formula & space group & case & functional & mean NN distance [Å] & vertical distance between the film's topmost and bottommost nuclei [Å] & closest atom–atom distance [Å] \\
\hline
Ta2Nb2C3 & R-3m & (10-11) surface, 10.7 Å film & DFT-r2SCAN & 2.131 & 10.14 & 2.025 \\